Calculated properties

The band of the Si-O stretch of OH bonded to Si (the lower in wavenumber of 2 such; 3 modes per cell) at the reacting site after the step Ge-O-H* + HfCl4 → Ge-O-HfCl3* + HCl (earlier: GeCl4 binds at O-H and loses Cl as HCl, then H2O replaces the grafted group's Cl with OH, releasing HCl (three times)) on OH-terminated α-cristobalite SiO2(101) with 4.9 single Si-OH groups per nm² (supercell cross-section 1.6 nm²) was studied in r²SCAN+rVV10 (remark: the product may have lower forms), where its mean length of the stretching bonds equals 1.626 Å, its Cartesian force constant between the bond's two atoms (along the bond) equals 26.3 eV/Å² and its share of the named motion in the band equals 71 %.
Within r²SCAN+rVV10, the band of the antisymmetric N-H stretch of weakly hydrogen-bonded NH2 bonded to Hf and Si (one mode per cell) at the reacting site before the step N-HfCl3* + N2H4 → N-HfCl2(NHNH2)* + HCl (earlier: HfCl4 binds at N-H and loses Cl as HCl) on NH2/NH-terminated β-Si3N4(0001) (6.0 NH2 nm⁻², 6.0 NH nm⁻²) (supercell cross-section 1.5 nm²) is found to have a mean length of the stretching bonds of 1.013 Å, a Cartesian force constant between the bond's two atoms (along the bond) of 41.1 eV/Å² and a hydrogen-bond length from H to Cl or N of 2.49 Å.